Calculated properties

compound	space group	case	theory	result
rhombohedral InGa<sub>5</sub>AlAs<sub>7</sub>	No. 160	neutral vacant As site (site 4 of 7), periodic cell with 42 atoms	GAM	calculated gap between filled and empty levels 0.000 eV
orthorhombic Sn<sub>2</sub>Ge<sub>3</sub>C	No. 44	(100) facet, 5.8 Å thick	r2SCAN	work function 4.6 eV
monoclinic LiAuS<sub>2</sub>	No. 12	-	SCAN	calculated smallest direct gap 1.283 eV
triclinic ScSeS	No. 2	(100) facet, 11.2 Å thick	AM05	calculated smallest direct gap 0.822 eV